Crystal & Case & Method & Remark & Result \\
\hline
an isolated pair of neutral Nb and Bi atoms & lowest electronic state found, relative to the separate atoms & scalar-relativistic Hartree-Fock & not checked against measurements & interaction energy at a separation of 0.9 Å 477.7 eV; interaction energy at a separation of 1 Å 307.0 eV \\
gaseous WF5(OEt) & name: ethoxopentafluorotungsten & ωB97M-V//ωB97X-D3(BJ) & - & proportion of O 2p character in the vertically ionised molecular orbital 50 %; proportion of C 2p character in the vertically ionised molecular orbital 24 %; proportion of F 2p character in the vertically ionised molecular orbital 12 %; proportion of H 1s character in the vertically ionised molecular orbital 8 %; proportion of W 5d character in the vertically ionised molecular orbital 4 %; rms radius of the hole orbital for vertical ionization 1.7 Å \\